DFT results

According to r²SCAN, Sc3Ni8Ga [R3m] has a R at λ = 450 nm of 55 %, a R at λ = 550 nm of 56 %, a R at λ = 633 nm of 63 % and a R at λ = 650 nm of 64 %.
At the r²SCAN level, AgAl2Y3 [P4/mmm] shows a R at λ = 450 nm of 55 %, a R at λ = 550 nm of 60 %, a R at λ = 633 nm of 57 % and a R at λ = 650 nm of 57 %.
At the r²SCAN level, La3Cu4P4 [Immm] shows a R at λ = 450 nm of 41 %, a R at λ = 550 nm of 45 %, a R at λ = 633 nm of 45 % and a R at λ = 650 nm of 45 %.
According to r²SCAN, As4Ba2MgPd3 [P-4m2] has a R at λ = 450 nm of 30 %, a R at λ = 550 nm of 24 %, a R at λ = 633 nm of 39 % and a R at λ = 650 nm of 41 %.
According to r²SCAN, As3SiTi2 [P-4m2] has a R at λ = 450 nm of 55 %, a R at λ = 550 nm of 56 %, a R at λ = 633 nm of 53 % and a R at λ = 650 nm of 52 %.
At the r²SCAN level, CuIn3Rh4 [P4/mmm] shows a R at λ = 450 nm of 50 %, a R at λ = 550 nm of 54 %, a R at λ = 633 nm of 56 % and a R at λ = 650 nm of 55 %.
At the r²SCAN level, InPd5Zn2 [Pbam] shows a R at λ = 450 nm of 57 %, a R at λ = 550 nm of 64 %, a R at λ = 633 nm of 68 % and a R at λ = 650 nm of 69 %.
According to r²SCAN, NiGaGe [R-3m] has a R at λ = 450 nm of 66 %, a R at λ = 550 nm of 48 %, a R at λ = 633 nm of 42 % and a R at λ = 650 nm of 44 %.
According to r²SCAN, Ag2AlPd3 [Cmmm] has a R at λ = 450 nm of 55 %, a R at λ = 550 nm of 56 %, a R at λ = 633 nm of 62 % and a R at λ = 650 nm of 64 %.
According to r²SCAN, PS2Sc3 [Immm] has a R at λ = 450 nm of 21 %, a R at λ = 550 nm of 13 %, a R at λ = 633 nm of 20 % and a R at λ = 650 nm of 26 %.
According to r²SCAN, PdSn4 [P4/nbm] has a R at λ = 450 nm of 69 %, a R at λ = 550 nm of 73 %, a R at λ = 633 nm of 75 % and a R at λ = 650 nm of 76 %.
At the r²SCAN level, B2GeNi6 [Immm] shows a R at λ = 450 nm of 51 %, a R at λ = 550 nm of 58 %, a R at λ = 633 nm of 60 % and a R at λ = 650 nm of 60 %.